{"compound": "RuTa5Ge2", "space_group": "P-4m2, tetragonal", "method": "MACE-MPA-0 (machine-learned potential)", "E_f [eV per atom]": -0.25}
{"compound": "PtCrF6", "space_group": "P-1, triclinic", "system": "collinear AFM, moments changing sign from one (001) plane to the next", "method": "HSE06", "remark": "doubtful: it includes the strain energy of another functional's geometry", "E − E(FM start) [meV per Cr atom]": -15.03}